{"compound": "titanium ruthenium oxide (TiRu3O8)", "space_group": "R-3", "method": "DFT (LDA)", "N(E) within ~0.4 eV of EF [states/eV per atom]": 0.671}
{"compound": "PdGa5", "space_group": "I4/mcm", "system": "Pb substituting for Ga (2-fold site), 1 in 20", "method": "optB88-vdW", "N(E) within ~0.4 eV of EF [states/eV per atom]": 0.263}
{"compound": "Hf-Cr-Fe compound HfCrFe2", "space_group": "P4/mmm", "system": "substitutional zirconium on the hafnium site, 25% Zr", "method": "DFT-r2SCAN", "N(E) within ~0.4 eV of EF [states/eV per atom]": 1.014}
{"compound": "tantalum tungsten silicide (TaW2Si6)", "space_group": "C2/m", "system": "substitutional hafnium on the tantalum site, 1 in 5", "method": "rVV10", "N(E) within ~0.4 eV of EF [states/eV per atom]": 0.226}
{"compound": "lead cadmium tin telluride (PbCdSnTe3)", "space_group": "P3m1", "system": "neutral interstitial lead, 24-atom cell", "method": "rev-vdW-DF2", "N(E) within ~0.4 eV of EF [states/eV per atom]": 0.256}
{"compound": "Mn-Pt-Pd-Ni compound MnPtPd2Ni4", "space_group": "P4mm", "system": "substitutional silver on the platinum site, 1 in 4", "method": "DFT-r2SCAN", "N(E) within ~0.4 eV of EF [states/eV per atom]": 0.867, "spin polarization around the Fermi energy [%]": -56.81, "total magnetic moment per cell [μB]": 31.2, "largest atomic spin magnetic moment [μB]": 3.800}
{"compound": "lautite (CuAsS)", "system": "neutral interstitial sulfur, 24-atom cell", "method": "DFT-r2SCAN", "N(E) within ~0.4 eV of EF [states/eV per atom]": 0.062}
{"compound": "Ba2 Nb1 O12 Pb2 Zr3", "space_group": "I4mm", "method": "DFT-PBEsol", "remark": "doubtful", "N(E) within ~0.4 eV of EF [states/eV per atom]": 0.191}
{"compound": "lanthanum titanium molybdenum nitride (La2TiMoN4)", "space_group": "P-6m2", "system": "neutral titanium on the molybdenum site, 32-atom cell", "method": "DFT-PBEsol", "N(E) within ~0.4 eV of EF [states/eV per atom]": 0.236}
{"compound": "MoSi3C4", "space_group": "P3m1", "system": "neutral Mo vacancy, 32-atom cell", "method": "DFT-PBEsol", "remark": "doubtful: the average over energy may be far from the value at the Fermi level itself, and can even change the other way", "N(E) within ~0.4 eV of EF [states/eV per atom]": 0.230}
{"compound": "B2 C4 Sc3 Zr1", "space_group": "Amm2", "method": "DFT-r2SCAN", "N(E) within ~0.4 eV of EF [states/eV per atom]": 0.290, "mixing energy relative to Sc2BC2 and Zr2BC2 in the I4/mmm structure [meV/atom]": -12.82}
{"compound": "ReMoO6", "space_group": "P4mm", "system": "neutral O vacancy (next to 1 Mo and 1 Re), 32-atom cell", "method": "DFT-r2SCAN", "N(E) within ~0.4 eV of EF [states/eV per atom]": 0.213}
{"compound": "titanium niobium germanide (TiNbGe4)", "space_group": "F222", "method": "AM05", "N(E) within ~0.4 eV of EF [states/eV per atom]": 0.355}
{"compound": "Si3CGe2", "space_group": "Cm", "system": "Al substituting for Si (site 2 of 6), 1 in 18", "method": "r²SCAN+D3(BJ)-ATM", "N(E) within ~0.4 eV of EF [states/eV per atom]": 0.063}
{"compound": "copper chromium bromide (CuCrBr4)", "space_group": "P2/m", "method": "rVV10", "N(E) within ~0.4 eV of EF [states/eV per atom]": 0.621, "spin polarization around the Fermi energy [%]": 58.60, "largest atomic spin magnetic moment [μB]": 2.870}
{"compound": "iron aluminum boride (FeAl2B6)", "space_group": "R-3m", "method": "DFT (LDA)", "N(E) within ~0.4 eV of EF [states/eV per atom]": 0.243, "spin polarization around the Fermi energy [%]": 22.50, "largest atomic spin magnetic moment [μB]": 1.709}